Calculated properties

When Mg₂Sc₅ [I4/mmm] is calculated with r2SCAN (remark: metallic, and in good metals electrons carry most of the heat), the bulk over shear modulus is 1.47, the longitudinal sound speed is 6.06 km/s, the transverse sound speed is 3.62 km/s, the mean sound speed is 4.01 km/s, the Debye temperature is 411 K and the minimum lattice thermal conductivity is 0.88 W/(m K).